r²SCAN+rVV10 predicts that YScO3(001) [Pnma] with a Pb2ZrTiO6(100) [I4mm] [perovskite (110)] overlayer has a work per unit area to separate the interface into two free surfaces of 2.66 J/m2 and an interface dipole of -0.55 eV.
r²SCAN+rVV10 predicts that Mg2PN3(100) [Cmc2_1] with a Ni3Se2(11-20) [R32] overlayer (remark: this method failed a lab check: work of separation) has a work per unit area to separate the interface into two free surfaces of 1.15 J/m2.